Crystal, Space group, Case, Theory, Remark, Photoluminescence linewidth at 0 K for recombination of a conduction-band electron with the defect in charge state +1 [eV], 0 K emission peak width (FWHM) for capture of a VBM hole by the 0 charge state [eV]
diamond cubic silicon, Fd-3m, "Sb_Si–V_Si complex, net spin 0 μB at charge +1 and 1 μB at charge 0", HISS, the spin is unsure; such values missed their lab check, 0.13, 0.12